First-principles data

[DFT-r2SCAN] FeNi2Cu in I4/mmm: mean Bader charge on iron atoms = 0.49 e, mean Bader charge on nickel atoms = -0.20 e, mean Bader charge on copper atoms = -0.09 e